{"formula": "Zr4S4Te3Se", "case": "free-standing 2D crystal, lattice fixed to that of Sn4S4Te3Se", "xc": "hybrid DFT (HSE06)", "theoretical E_g [eV]": 0.44}
{"formula": "TaSi3C3Sn", "sg": "Pmm2", "xc": "LAK", "DOS within ~0.2 eV of E_F [states/eV per atom]": 0.297}
{"formula": "ordered Ge2.5Si0.5N4", "sg": "F-43m", "case": "+4.5% [111] uniaxial strain", "xc": "PBE+D3(BJ)", "remark": "doubtful", "hole conductivity effective mass (directional harmonic mean) [m_0]": 1.068}
{"formula": "TiSiC2", "sg": "P3m1", "xc": "DFT (PBE)", "remark": "without LO-TO splitting", "highest-frequency Γ mode without LO–TO splitting [cm^-1]": 791}
{"formula": "Li4TiS3O", "sg": "Cmc2_1", "xc": "SevenNet-l3i5 (machine-learned potential)", "remark": "without LO-TO splitting", "highest-frequency Γ mode without LO–TO splitting [cm^-1]": 691}
{"formula": "CdZnS2", "sg": "P-4m2", "case": "+1% uniaxial strain along [110]", "xc": "PET-OMat-S (machine-learned potential)", "strain energy [meV per atom]": 0.336, "stress along the uniaxial loading direction (positive for tension) [GPa]": 0.450}
{"formula": "hexagonal La2O3", "xc": "DFT (PBE)", "theoretical lowest direct band-gap energy E_dir [eV]": 3.963, "expt.": "La2O3 (C-form, Ia-3): optical gap 5.6 eV (film, onset of strong absorption, UV absorption edge)"}
{"formula": "Ga3Al2InN3P3", "sg": "P31m", "xc": "PET-MAD-S 1.6 (machine-learned potential)", "formation energy [eV/atom]": -0.54}
{"formula": "monoclinic CoGe", "sg": "C2/m", "case": "under biaxial strain of +1.2% in the (001) plane", "xc": "PET-OMAD-S (machine-learned potential)", "mean atomic volume [A^3/atom]": 13.0}
{"formula": "H2TaVS6", "sg": "R3", "xc": "PBE+D3(BJ)", "crystallographic density D_x [g/cm3]": 4.678, "mean nearest-neighbour distance [Å]": 1.939, "lattice parameter a [Å]": 5.657, "c-axis length [Å]": 16.38, "average distance from the V site to its 6 nearest neighbors [Å]": 2.342}
{"formula": "MgZnGe2O6", "sg": "R3", "xc": "HSE06@PBE", "theoretical E_g [eV]": 4.87}
{"formula": "Mo2TiSe6", "sg": "P-3m1", "xc": "optB88-vdW", "formation energy [eV/atom]": -0.67}
{"formula": "OsTcO6", "sg": "P4/mmm", "case": "uniaxially strained by +1.5% along [001], zero transverse strain", "xc": "DFT (PBE)", "DOS within ~0.2 eV of E_F [states/eV per atom]": 0.301}
{"formula": "Pb2ZrTiO6", "sg": "P4mm", "xc": "hybrid DFT (HSE06)", "theoretical E_g [eV]": 2.88}
{"formula": "Hf3CoRu2B3", "sg": "Amm2", "case": "under biaxial strain of +2% in the (100) plane", "xc": "DFT (PBE)", "remark": "doubtful: the average over energy may be far from the value at the Fermi level itself, and can even change the other way", "DOS within ~0.2 eV of E_F [states/eV per atom]": 0.240}
{"formula": "CoMnO2", "sg": "R-3m", "xc": "DFT (PBE)", "crystallographic density D_x [g/cm3]": 5.933, "mean nearest-neighbour distance [Å]": 2.167, "lattice parameter a [Å]": 3.051, "c-axis length [Å]": 15.20, "average distance from the Mn site to its 6 nearest neighbors [Å]": 2.165}